Q: What does PBE+D3(BJ) give for a 2D sheet of BiSbSe₂Te (space group P2/m) (layer number N = 1)?
A: The hole mass (harmonic mean over directions) is 0.453 m_e.

Task: estimate the PBE+D3(BJ) result for a 2D sheet of bulk Janus 3R-MoSSe (2 ML).
Answer: hole mass (harmonic mean over directions) 1.026 m_e

Q: What does GLLB-SC give for CdZnBr₄ (space group C2/m) (remark: doubtful)?
A: The hole mass (harmonic mean over directions) is 1.203 m_e.

Q: What does r2SCAN+D3(BJ) give for SnGeSSe3 (space group Pm)?
A: The hole mass (harmonic mean over directions) is 0.545 m_e.

Q: What does TPSS give for Mg₃Cd₂Be₃S₈ (space group Cmm2) (remark: doubtful)?
A: The hole mass (harmonic mean over directions) is 0.628 m_e.

Task: estimate the GGA-PBE result for MgSn₃Ge₂Si₂N₈ (space group P1).
Answer: hole mass (harmonic mean over directions) 0.810 m_e

Q: What does GGA-PBEsol give for gamma-triphosphorus pentanitride (remark: doubtful)?
A: The hole mass (harmonic mean over directions) is 1.002 m_e.

Q: What does r²SCAN give for SnGe₂S₅O (space group P1) (remark: doubtful)?
A: The hole mass (harmonic mean over directions) is 1.222 m_e.

Q: What does rev-vdW-DF2 give for K₂TlLi₃I₃Br₃ (space group Cm)?
A: The hole mass (harmonic mean over directions) is 0.916 m_e.

Q: What does r²SCAN give for Sc₂YAlSi₄O₁₄ (space group C2) (remark: doubtful)?
A: The hole mass (harmonic mean over directions) is 2.831 m_e.

Q: What does PBE+D3(BJ) give for InAlO₃ (space group Cm) (remark: doubtful)?
A: The hole mass (harmonic mean over directions) is 2.744 m_e.

Task: estimate the GGA-PBE result for HfGeSi4N8 (space group Pm) (remark: doubtful).
Answer: hole mass (harmonic mean over directions) 1.347 m_e

Task: estimate the PBE+D3(BJ) result for a 2D sheet of Sb₂SSeTe (space group R3m) (3 ML) (remark: doubtful: the gap is so narrow that the bands may be inverted).
Answer: hole mass (harmonic mean over directions) 5.852 m_e

Q: What does mBJ give for Pb₂Bi₂Fe₂ZrTiO₁₂ (space group C2) (remark: not the ground state; doubtful)?
A: The hole mass (harmonic mean over directions) is 0.657 m_e.

Q: What does r²SCAN give for a 2D sheet of Pb₈SeS₇?
A: The hole mass (harmonic mean over directions) is 0.191 m_e.

Task: estimate the LDA result for ICl₃F₁₂ (space group Cm).
Answer: hole mass (harmonic mean over directions) 3.549 m_e